First-principles data

Formula & System & Functional & Remark & (-1/-2) charge transition level above the VBM of 4H-SiC [eV] & (-2/-3) charge transition level above the VBM of 4H-SiC [eV] \\
\hline
Si vacancy near the SiO$_{2}$/4H-SiC(11-20) interface & on the 4H-SiC side, 6.8 Å from interface 1, site with 4 C nearest neighbors & TASK & one site in one model; the same calculation in HSE06 missed its lab check & 2.05 & 2.52 \\